DFT results

PET-OMat-S (machine-learned potential) run on Ag₂Ga₂SeSTe₂ (#156), superlattice period 1 + 1 finished: volume = 22.7 Å³/atom
PET-MAD-S 1.6 (machine-learned potential) run on Al₂NP (#156) finished: volume = 14.9 Å³/atom